Relaxed structures from a DFT study of an O vacancy near the interface of SiO2 on Si0.75Ge0.25(001) strained to Si

They can include metastable forms and reference structures, such as a clean host or a free molecule. Learned potentials proposed many of the starting structures, and made any amorphous part.

A reaction's end (FGe20H7O68Si113), relaxed in HSE06:
209
Lattice="10.8886 0 0 0 10.8886 0 0.5327 0.1803 30.2467" pbc="T T T"
O 2.837 8.193 0.177
O 8.337 2.716 0.274
Si 4.41 4.133 0.627
Si 1.677 7.101 0.613
Si 3.957 9.316 0.645
Si 1.302 1.271 0.716
Si 7.257 1.571 0.771
Si 9.456 3.785 0.844
Si 7.478 7.385 0.787
Si 9.166 9.119 0.756
Si 2.832 5.421 1.863
Si 2.834 0.026 1.986
Si 5.681 2.772 2.048
Si 8.336 5.523 1.986
Si 0.109 8.202 1.977
Si 5.599 8.202 1.96
Si 8.298 10.854 2.104
Si 0.064 2.605 2.176
Si 4.223 1.399 3.329
Si 1.518 4.065 3.323
Si 4.22 6.775 3.274
Si 7.005 4.144 3.4
Si 9.714 6.804 3.388
Si 1.483 9.542 3.359
Si 6.867 9.548 3.42
Si 9.626 1.279 3.521
Si 2.885 2.752 4.717
Si 2.883 8.163 4.668
Si 8.307 8.181 4.719
Si 8.318 2.75 4.782
Ge 0.153 5.4 4.767
Ge 5.543 5.438 4.753
Ge 0.13 10.814 4.846
Ge 5.515 10.905 4.797
Ge 1.548 6.819 6.143
Ge 1.528 1.385 6.159
Ge 6.942 1.399 6.185
Si 9.67 4.047 6.186
Si 4.199 4.066 6.164
Ge 6.954 6.829 6.157
Si 4.164 9.489 6.154
Si 9.619 9.467 6.199
Si 8.31 5.413 7.531
Si 11.009 8.139 7.537
Si 5.548 8.178 7.543
Si 2.849 10.857 7.542
Si 5.553 2.744 7.556
Si 11.018 2.709 7.567
Si 2.878 5.427 7.553
Si 8.3 10.869 7.556
Si 4.192 1.364 8.877
Si 9.643 1.351 8.928
Si 1.521 4.047 8.903
Si 6.953 4.065 8.907
Si 4.208 6.809 8.926
Si 9.657 6.776 8.887
Si 1.48 9.495 8.896
Si 6.927 9.516 8.906
Si 8.302 8.139 10.233
Si 2.886 2.712 10.28
Si 8.296 2.722 10.299
Ge 5.578 5.414 10.308
Ge 11.008 5.386 10.274
Si 2.845 8.177 10.285
Ge 10.994 10.832 10.311
Ge 5.531 10.891 10.276
Ge 1.542 1.337 11.693
Ge 6.895 1.389 11.723
Si 4.221 4.033 11.708
Si 9.653 4.044 11.697
Ge 1.505 6.771 11.694
Ge 6.983 6.809 11.716
Si 9.596 9.444 11.671
Si 4.17 9.541 11.68
Si 11.025 2.691 13.031
Si 10.925 8.074 13.047
Si 5.555 8.22 13.005
Si 8.216 10.785 13.012
Si 2.916 5.408 13.071
Si 8.342 5.399 13.109
Si 2.868 10.857 13.144
Si 5.53 2.743 13.187
Si 9.611 1.262 14.248
Si 1.442 9.386 14.341
Si 1.533 4.033 14.378
Si 4.272 6.864 14.375
Si 6.981 4.103 14.51
Si 9.616 6.773 14.542
Si 6.857 9.5 14.465
Si 4.19 1.351 14.584
Si 10.901 10.717 15.568
Si 8.361 2.601 15.702
Si 2.831 8.111 15.742
Ge 11.091 5.371 15.819
Ge 5.795 5.745 15.839
Si 2.982 2.92 15.885
Si 8.195 8.167 15.863
Ge 5.561 10.854 15.99
O 1.058 0.827 16.337
Si 10.064 3.578 16.961
Si 4.243 4.504 16.971
Si 1.842 6.499 17.133
Si 9.428 9.697 17.058
Si 7.326 1.104 17.187
Si 3.962 9.516 17.214
Si 0.801 1.986 17.435
O 2.302 2.615 17.4
Ge 6.852 7.163 17.626
O 8.419 10.858 17.643
O 3.082 5.514 17.681
H 2.987 10.459 17.827
O 5.102 3.784 18.147
H 9.649 3.954 18.322
O 10.091 8.911 18.331
O 6.914 1.949 18.516
O 1.173 7.128 18.478
O 11.204 1.26 18.787
Si 5.248 8.516 18.894
Si 6.357 3.363 19.069
O 7.563 4.454 19.118
H 3.631 5.587 19.209
O 9.634 6.4 19.151
Si 10.683 7.646 19.152
Si 8.062 5.989 19.383
O 5.963 9.919 19.469
F 4.206 5.604 19.964
Si 10.922 1.324 20.37
O 5.806 3.166 20.553
O 11.054 8.193 20.627
O 9.338 1.287 20.746
O 0.662 2.709 20.877
O 4.625 0.859 20.971
O 7.881 6.269 20.979
Si 5.652 10.509 20.953
O 0.687 10.853 20.976
O 3.228 3.017 21.231
Si 4.641 7.797 21.171
Si 4.69 2.407 21.429
O 7.03 0.155 21.575
O 1.649 5.082 21.571
O 3.117 7.387 21.59
Si 10.904 9.502 21.57
Si 8.595 0.328 21.83
Si 1.773 3.462 21.769
O 4.966 9.293 21.777
O 9.314 9.768 21.759
O 5.614 6.797 21.997
Si 7.042 6.158 22.364
Si 2.424 6.202 22.452
O 6.929 4.617 22.858
O 5.196 2.571 22.956
O 0.705 9.25 22.996
O 8.779 0.955 23.299
O 1.472 2.982 23.275
O 3.539 5.376 23.293
O 1.435 6.824 23.561
O 7.707 6.994 23.587
Si 6.177 3.536 23.806
H 1.896 3.408 24.025
Si 0.674 8.118 24.14
O 10.055 7.699 24.46
O 7.207 2.597 24.619
Si 8.093 1.249 24.721
Si 3.913 5.178 24.842
O 5.293 4.353 24.888
Si 8.596 7.247 24.916
O 7.182 10.858 25.162
O 2.698 4.303 25.489
O 1.355 8.677 25.475
O 4.076 6.608 25.553
O 9.308 1.502 25.755
O 8.714 5.861 25.762
O 7.993 8.43 25.858
O 5.467 8.85 25.962
Si 6.901 9.596 26.146
H 2.823 10.645 26.082
O 0.763 2.736 26.382
Si 2.14 9.473 26.639
Si 4.554 7.692 26.65
Si 2.039 3.629 26.807
Si 10.162 2.281 26.871
O 9.369 3.657 27.226
Si 8.98 5.235 27.23
O 3.247 8.435 27.254
O 3.153 2.696 27.506
O 5.352 4.172 27.655
O 6.931 10.214 27.652
O 1.633 4.814 27.815
O 5.393 6.858 27.77
O 1.084 9.976 27.763
O 10.199 6.066 27.93
O 5.357 1.466 27.997
O 10.364 1.217 28.086
O 7.622 5.422 28.078
Si 4.583 2.863 28.233
Si 6.038 5.482 28.337
Si 6.159 0.256 28.729
Si 0.588 5.556 28.792
Si 11.03 10.794 28.788
O 9.93 9.78 29.427
O 1.399 6.742 29.531
H 7.728 7.329 29.602
O 5.128 10.21 29.561
O 7.227 0.962 29.706
O 4.397 3.177 29.814
O 10.915 4.486 29.856
O 5.773 5.394 29.941
H 2.4 2.398 30.001
O 0.982 0.368 30.083

A reaction's end (FGe20H7O68Si113), relaxed in HSE06:
209
Lattice="10.8886 0 0 0 10.8886 0 0.5327 0.1803 30.2467" pbc="T T T"
O 2.835 8.176 0.188
O 8.338 2.696 0.271
Si 1.689 7.073 0.623
Si 1.294 1.252 0.712
Si 4.431 4.088 0.659
Si 3.954 9.299 0.655
Si 7.269 1.545 0.776
Si 7.471 7.359 0.774
Si 9.171 9.078 0.759
Si 9.458 3.747 0.876
Si 2.839 5.393 1.862
Si 2.831 0.02 1.979
Si 8.332 5.507 1.978
Si 0.113 8.178 1.977
Si 5.598 8.184 1.953
Si 5.7 2.745 2.069
Si 8.31 10.828 2.097
Si 0.056 2.563 2.196
Si 4.212 1.397 3.324
Si 1.506 4.052 3.312
Si 4.212 6.766 3.265
Si 1.472 9.542 3.345
Si 7.004 4.143 3.401
Si 9.701 6.798 3.379
Si 6.86 9.543 3.403
Si 9.61 1.257 3.533
Si 2.872 8.167 4.645
Si 2.878 2.757 4.706
Ge 0.144 5.4 4.747
Ge 5.537 5.441 4.743
Si 8.298 8.185 4.703
Si 8.312 2.752 4.775
Ge 0.126 10.806 4.845
Ge 5.509 10.908 4.774
Ge 1.51 1.403 6.139
Si 4.18 4.084 6.148
Ge 1.526 6.837 6.113
Ge 6.936 6.848 6.135
Si 4.145 9.508 6.119
Ge 6.918 1.417 6.161
Si 9.656 4.064 6.164
Si 9.598 9.477 6.186
Si 11.002 2.738 7.539
Si 5.536 2.766 7.532
Si 8.296 5.438 7.498
Si 2.857 5.459 7.523
Si 5.527 8.212 7.503
Si 10.992 8.156 7.513
Si 2.837 10.881 7.508
Si 8.279 10.898 7.527
Si 4.165 1.397 8.843
Si 9.616 1.393 8.889
Si 1.492 4.091 8.868
Si 6.933 4.102 8.869
Si 9.631 6.804 8.857
Si 4.178 6.863 8.878
Si 1.462 9.528 8.854
Si 6.892 9.556 8.866
Si 2.863 2.765 10.229
Ge 10.98 5.424 10.249
Ge 5.556 5.48 10.236
Si 8.269 8.184 10.178
Ge 5.5 10.931 10.242
Ge 10.98 10.882 10.248
Si 8.277 2.77 10.263
Si 2.818 8.223 10.252
Ge 1.504 1.403 11.629
Si 4.186 4.129 11.622
Si 9.568 9.506 11.584
Ge 6.855 1.453 11.668
Si 9.62 4.095 11.677
Ge 1.466 6.83 11.658
Ge 6.945 6.867 11.658
Si 4.127 9.598 11.651
Si 8.206 10.852 12.921
Si 11.007 2.744 12.999
Si 2.878 5.462 13.022
Si 10.869 8.149 12.976
Si 5.516 8.264 12.957
Si 5.502 2.869 13.081
Si 8.298 5.475 13.061
Si 2.82 10.946 13.089
Si 9.572 1.321 14.194
Si 4.222 6.914 14.329
Si 1.357 9.484 14.261
Si 4.138 1.531 14.448
Si 1.511 4.089 14.352
Si 6.864 9.562 14.35
Si 6.935 4.186 14.461
Si 9.571 6.856 14.482
Si 8.363 2.713 15.629
Si 2.755 8.215 15.618
Si 10.826 10.784 15.55
Ge 5.609 0.186 15.701
Ge 11.057 5.462 15.741
Ge 5.711 5.771 15.819
Si 8.155 8.241 15.816
Si 2.966 3.021 15.902
O 0.956 0.934 16.296
Si 3.925 9.845 16.772
Si 10.034 3.691 16.936
Si 7.273 1.247 17.07
Si 4.138 4.642 17.059
Si 1.761 6.635 17.062
Si 9.332 9.79 17.054
Si 0.746 2.061 17.434
O 2.26 2.654 17.392
Ge 6.759 7.242 17.534
H 2.994 10.762 17.478
O 2.969 5.671 17.604
O 8.308 10.969 17.587
O 6.751 2.106 18.349
O 4.923 4.025 18.346
H 9.526 4.102 18.257
O 0.973 7.224 18.355
Si 5.09 8.77 18.366
O 9.915 9.021 18.384
O 11.185 1.293 18.782
Si 6.231 3.446 19.087
Si 10.535 7.714 19.123
H 4.05 8.067 19.145
O 7.429 4.546 19.185
O 9.445 6.504 19.196
O 5.783 9.934 19.322
Si 7.873 6.099 19.441
Si 10.917 1.252 20.368
F 5.094 6.616 20.364
O 5.777 3.031 20.564
O 11.023 8.16 20.597
O 9.33 1.172 20.724
Si 5.628 10.34 20.873
O 0.658 2.602 20.96
O 0.699 10.779 20.955
O 4.639 0.697 21.148
O 7.669 6.352 21.052
O 3.247 2.887 21.343
O 7.062 10.788 21.431
Si 4.718 2.277 21.511
O 5.044 9.017 21.606
Si 10.938 9.432 21.585
O 1.622 4.942 21.703
Si 4.736 7.447 21.674
Si 8.578 0.221 21.807
Si 1.777 3.315 21.866
O 3.162 7.209 21.896
O 9.37 9.705 21.876
Si 7.178 6.114 22.583
Si 2.357 6.022 22.651
O 5.706 6.782 22.772
O 5.293 2.522 23.005
O 7.098 4.537 22.967
O 0.793 9.11 22.968
O 8.639 0.936 23.243
O 1.48 2.812 23.367
O 3.487 5.168 23.424
O 8.13 6.913 23.607
O 1.365 6.684 23.729
Si 6.265 3.475 23.879
H 1.958 3.19 24.109
Si 0.796 8.114 24.23
Si 8.103 1.163 24.737
O 7.224 2.517 24.748
O 10.226 7.854 24.825
O 5.386 4.321 24.939
Si 3.963 5.062 24.953
Si 8.777 7.223 25.051
O 7.227 10.751 25.184
O 1.678 8.785 25.382
O 2.797 4.144 25.608
O 4.068 6.516 25.625
O 9.379 1.403 25.7
O 8.844 5.798 25.822
O 7.985 8.321 25.945
O 5.475 8.778 25.973
Si 6.914 9.51 26.186
H 3.016 10.685 26.343
O 0.797 2.638 26.411
Si 4.585 7.617 26.692
Si 2.278 9.474 26.713
Si 10.187 2.18 26.857
Si 2.059 3.516 26.895
O 9.398 3.551 27.231
Si 9.019 5.129 27.28
O 3.307 8.367 27.343
O 3.131 2.571 27.637
O 5.296 4.124 27.685
O 1.099 9.887 27.749
O 6.936 10.149 27.68
O 5.458 6.798 27.79
O 1.639 4.734 27.853
O 5.397 1.426 27.998
O 10.2 5.97 28.022
O 10.356 1.114 28.068
O 7.63 5.287 28.078
Si 4.588 2.791 28.289
Si 6.054 5.403 28.357
Si 6.175 0.212 28.745
Si 0.618 5.487 28.845
Si 11.056 10.718 28.779
O 9.959 9.713 29.428
O 1.426 6.697 29.539
H 7.72 7.305 29.587
O 5.122 10.188 29.568
O 7.242 0.919 29.719
O 4.442 3.095 29.872
O 10.977 4.421 29.924
H 2.371 2.417 30.025
O 5.797 5.333 29.96
O 1.018 0.333 30.05
